Computed values

O-site vacancy in a low-density amorphous InGaZnO4 model (5.24 g/cm³), simulation cell of 168 atoms, sample ID 1 by HISS + transition-state theory with r²SCAN prefactors (remark: a learned potential made the glass; not checked against measurements; corrected for the glass's own relaxation) -> log₁₀(D / cm² s⁻¹) at 100 °C for E_F = E_CBM, including trapping at q = 0 -37.3, log₁₀(D / cm² s⁻¹) at 200 °C for E_F = E_CBM, including trapping at q = 0 -29.6, log₁₀(D / cm² s⁻¹) at 300 °C for E_F = E_CBM, including trapping at q = 0 -24.6, log₁₀(D / cm² s⁻¹) at 400 °C for E_F = E_CBM, including trapping at q = 0 -21.1